{"compound": "a-HfO2/a-Al2O3 stack", "system": "O atom (bonded to 3 Al at 1.76 to 1.83 Å; 2.5 Å from the defect's centre; 3.8 Å into the amorphous Al2O3 from the other interface) at an O vacancy (charge +2; 5.1 Å into the amorphous Al2O3 from the interface) in a stack", "method": "r2SCAN ΔSCF on HSE06 geometries", "remark": "atoms' shifts narrowly missed their lab check; one small model of the interface; includes a wider rearrangement of the stack", "ΔEB(O 1s) referenced to the average line position inside the a-Al2O3 layer without the defect [eV]": 0.46}
{"compound": "fluorinated (001) surface of monoclinic HfO2 with a bridging F coverage of 7.6 nm⁻²", "system": "O atom (bonded to H and C; donating an H bond to O) of intact adsorbed hexafluoroacetylacetone (enol), surface concentration Γ = 0.95 nm⁻²", "method": "r2SCAN ΔSCF on r2SCAN+rVV10 geometries", "remark": "not checked against measurements; one of several forms of this termination; the surface is metastable, as it has a lower form; at best metastable, as a reacted form is lower", "oxygen 1s core-level binding-energy shift relative to O bonded to H and C in gaseous Hhfac [eV]": -1.30, "initial-state part of the O 1s shift (relative to O bonded to H and C in gaseous Hhfac) [eV]": -0.47, "final-state (screening) part of the O 1s shift (relative to O bonded to H and C in gaseous Hhfac) [eV]": -0.83}
{"compound": "adsorbate-free Co (0001) facet", "system": "O atom (bonded to H and S) of intact adsorbed MeSO3H, surface concentration Γ = 1.19 nm⁻²", "method": "RPBE ΔSCF on r2SCAN+rVV10 geometries", "remark": "not checked against measurements; at best metastable, as a reacted form is lower", "core-level O 1s binding-energy shift (relative to O bonded to H and S in gaseous MeSO3H, after adding the adsorbate-free surface's work function) [eV]": -2.24}
{"compound": "a-HfO2/a-InGaZnO4 stack", "system": "O atom (bonded to 2 Ga at 1.88 to 2.06 Å, 1 In at 2.22 Å and 1 Zn at 2.29 Å; 4.7 Å from the defect's centre; 1.6 Å into the amorphous InGaZnO4 from the interface) at a Ga vacancy with added 2 H (charge -1; 4.0 Å into the amorphous InGaZnO4 from the interface) in a stack", "method": "r2SCAN ΔSCF on HSE06 geometries", "remark": "atoms' shifts narrowly missed their lab check; one small model of the interface; includes a wider rearrangement of the stack; the passivant doesn't stay bonded at the defect", "ΔEB(O 1s) referenced to the average line position inside the a-InGaZnO4 layer without the defect [eV]": -0.06}
{"compound": "amorphous In-Ga oxide (In:Ga = 2:1)", "system": "O atom (neighbours Ga at 2.11 Å (which has 6 O), In at 2.12 Å (5 O), In at 2.18 Å (5 O), In at 2.31 Å (4 O); 3.44 Å from the defect) at an O vacancy holding one H (charge -1; as H on metal; the missing O was bonded to 2 In and 1 Ga; nearest metals In at 1.6 Å, Ga at 1.8 Å, In at 2.2 Å, In at 3.5 Å and In at 3.5 Å)", "method": "r2SCAN ΔSCF", "remark": "not checked against measurements; a learned potential made the glass; it may ionize in a larger cell; metals trap two of the electrons, and in HSE06 such forms are almost never as stable as charge +1; without the cell's charged background, about 0.2 eV higher per unit of positive charge", "O 1s core-level binding energy shift relative to the O average in the defect-free film [eV]": -0.27}
{"compound": "amorphous ternary oxide containing gallium and zinc in a mole ratio of 1 to 5", "system": "O atom (neighbours Zn at 1.95 Å (which has 4 O), Zn at 1.96 Å (4 O), Zn at 2.00 Å (4 O), Ga at 2.11 Å (5 O)), melt-quench model no. 3, without defects", "method": "HSE06 ΔSCF on r2SCAN geometries", "remark": "not checked against measurements; a learned potential made the glass", "O 1s core-level binding energy shift relative to the O average in the defect-free film [eV]": 0.16}
{"compound": "a-Al2O3/a-InGaZn4O7 stack", "system": "O atom (bonded to 1 O at 1.45 Å, 1 Zn at 2.06 Å and 2 In at 2.24 to 2.27 Å; 3.5 Å from the defect's centre; 5.2 Å into the amorphous InGaZn4O7 from the interface) at interstitial O (charge 0; 2.5 Å into the amorphous InGaZn4O7 from the interface) in a stack", "method": "r2SCAN ΔSCF on HSE06 geometries", "remark": "atoms' shifts narrowly missed their lab check; one small model of the interface; includes a wider rearrangement of the stack; atoms move off their sites", "O 1s CLS vs. the same atom with the defect absent [eV]": 2.89}
{"compound": "bare NiSi(010), in the setting Pnma, whose b is the shortest axis", "system": "O atom (bonded to C; O-C 1.14 Å) of intact adsorbed Ni(CO)4, coverage 0.89 per nm²", "method": "r2SCAN ΔSCF on r2SCAN+rVV10 geometries", "remark": "not checked against measurements; the thin slab distorts; the surface is metastable, as it has a lower form; partly dissociated, with a bond stretched by over 18%; at best metastable, as a reacted form is lower; a charge-transfer final state, so the main line may lie higher", "BE(O 1s) + Φ(adsorbate-free surface) − BE(O 1s, O bonded to C in Ni(CO)4 gas) [eV]": -2.35, "O 1s BE shift due to final-state effects, referenced to O bound to C in Ni(CO)4 vapor (WF of the adsorbate-free surface added to the BE) [eV]": -2.62}
{"compound": "a-Al2O3/a-In3GaZn2O8 stack", "system": "O atom (bonded to 2 Ga at 1.81 to 1.91 Å and 1 Zn at 1.94 Å; 2.7 Å from the defect's centre; 2.3 Å into the amorphous In3GaZn2O8 from the interface) at an O vacancy with added NH (charge +3; spin moment 1 μB; 1.0 Å into the amorphous In3GaZn2O8 from the interface) in a stack", "method": "r2SCAN ΔSCF on HSE06 geometries", "remark": "atoms' shifts narrowly missed their lab check; one small model of the interface; the mean of any spin-split line; includes a wider rearrangement of the stack; atoms move off their sites", "ΔEB(O 1s) referenced to the average line position inside the a-In3GaZn2O8 layer without the defect [eV]": 0.79}
{"compound": "amorphous In-Ga-Zn oxide (In:Ga:Zn = 1:1:2)", "system": "O atom (neighbours Zn at 1.86 Å (which has 3 O), Ga at 1.87 Å (4 O), Ga at 1.89 Å (4 O); 3.33 Å from the defect) at an O vacancy (charge +2; the missing O was bonded to 2 In and 1 Ga; nearest metals In at 2.3 Å, In at 2.3 Å, Ga at 3.2 Å, Ga at 3.3 Å and Ga at 3.3 Å)", "method": "LAK ΔSCF on r2SCAN geometries", "remark": "not checked against measurements; a learned potential made the glass; includes a lasting rearrangement of the glass; without the cell's charged background, about 0.2 eV higher per unit of positive charge", "O 1s core-level binding energy shift relative to the O average in the defect-free film [eV]": 1.00}
{"compound": "amorphous In-Ga-Zn-O (In:Ga:Zn = 3:2:1)", "system": "O atom (neighbours Ga at 1.83 Å (which has 4 O), In at 2.10 Å (6 O), In at 2.13 Å (6 O); 2.52 Å from the defect) at interstitial H (charge -1; as H on metal; nearest metals Ga at 1.7 Å, Zn at 1.7 Å, Ga at 2.4 Å, In at 2.9 Å and In at 2.9 Å)", "method": "r2SCAN ΔSCF", "remark": "not checked against measurements; a learned potential made the glass; usually not the lowest form at this charge; without the cell's charged background, about 0.2 eV higher per unit of positive charge", "O 1s core-level binding energy shift relative to the O average in the defect-free film [eV]": -0.14}
{"compound": "a-Al2O3/a-SiO2 stack", "system": "O atom (bonded to 3 Al at 1.76 to 1.92 Å; 2.5 Å from the defect's centre; 3.7 Å into the amorphous Al2O3 from the other interface) at interstitial H (charge -1; 5.4 Å into the amorphous Al2O3 from the interface) in a stack", "method": "PBEsol ΔSCF on HSE06 geometries", "remark": "atoms' shifts narrowly missed their lab check; one small model of the interface; includes a wider rearrangement of the stack; atoms move off their sites", "O 1s CLS vs. the same atom with the defect absent [eV]": -1.30, "O 1s initial-state shift referenced to the same atom without the defect [eV]": -1.28, "ΔEB^final(O 1s), screening term only, vs. the same atom without the defect [eV]": -0.02}